ωB97X-D3(BJ) run on gaseous BiH3⁺, doublet, rearranged, cation of: bismuth trihydride finished: minimum Bi-H distance = 1.772 Å
PBE0-D3(BJ) run on gaseous BiH2(NHtBu) finished: shortest center-to-ligand Bi-H distance = 1.788 Å, largest Bi-H separation between central Bi and a ligand H = 1.803 Å, interatomic distance between the central bismuth atom and the nitrogen atom of the ligand = 2.140 Å, intrinsic atomic orbital charge on the central Bi = 0.58 e, Bader partial charge on the Bi centre = 1.06 e
PBE0-D3(BJ) run on gaseous BiH2(NEt2) finished: shortest center-to-ligand Bi-H distance = 1.789 Å, largest Bi-H separation between central Bi and a ligand H = 1.808 Å, interatomic distance between the central bismuth atom and the nitrogen atom of the ligand = 2.140 Å, intrinsic atomic orbital charge on the central Bi = 0.57 e, Bader partial charge on the Bi centre = 1.06 e